Simulation summary

When a sheet of TiBr2 is calculated with r²SCAN, the calculated bandgap energy is 0.35 eV.
When CsBa2PI2 [P-6m2] (+2.25% shear strain between [0001] and [11-20]) is calculated with B3LYP, the calculated bandgap energy is 2.16 eV.
We ran PBEsol on β-Ge₃N₄ (+1% biaxial strain in the (0001) plane, other dimensions held) and found that its calculated bandgap energy is 1.84 eV.
When Mg₂HfSnO₆ [No. 146] is calculated with HSE06+D3(BJ), the calculated bandgap energy is 5.36 eV.
When GaAl₂As₃ [No. 156] (+1% biaxial strain in the (11-20) plane) is calculated with r²SCAN, the calculated bandgap energy is 1.40 eV.
We ran LDA on Nb₂W₂S₇Se [No. 6] (-2.4% uniaxial strain along [100]) and found that its calculated bandgap energy is 0.00 eV.
When ordered In₀.₇₅Ga₀.₂₅N [No. 215] (+3.6% biaxial strain in the (110) plane, other dimensions held) is calculated with PBEsol, the calculated bandgap energy is 0.00 eV.
We ran PBEsol on Pt3Fe2Ni5 [P4/mmm] and found that its calculated bandgap energy is 0.00 eV.
When SiO₂ [No. 182] is calculated with RPBE, the calculated bandgap energy is 7.04 eV. In the lab, SiO2 (amorphous, fused silica) shows a band gap of 9.0 eV (298 K).
We ran PBE0@PBE on Ga₂B₃N₃P₂ [No. 8] (at 15 GPa) and found that its calculated bandgap energy is 2.36 eV.
We ran HSEsol on a two-dimensional crystal of Pb₃Ge₅S₃Se₅ and found that its calculated bandgap energy is 1.25 eV.
We ran WC on ordered HfGe₀.₅Sn₀.₅ [No. 156] and found that its calculated bandgap energy is 0.00 eV.
When ScYGaN₃ [No. 8] (on the lattice of ScInGaN3) is calculated with PBE0, the calculated bandgap energy is 4.17 eV.
We ran PBE on ordered Mo₃Al₀.₅In₀.₅ [No. 200] and found that its calculated bandgap energy is 0.00 eV.
We ran HSE06@PBE on ordered In₀.₇₅Al₀.₂₅As [No. 6] and found that its calculated bandgap energy is 0.81 eV.
We ran PBEsol on Pt₃NiGe₂Si₂ [No. 6] (+2.4% uniaxial strain along [001]) and found that its calculated bandgap energy is 0.00 eV.